(10-15)[1-210] symmetric tilt GB in hcp Hf by r2SCAN => shortest Hf-Hf distance 2.83 Å
Σ17 (410)[001] symmetric tilt grain boundary in rock-salt HfN by r2SCAN => shortest Hf-Hf distance 2.95 Å, shortest Hf-N distance 2.13 Å, shortest N-N distance 2.87 Å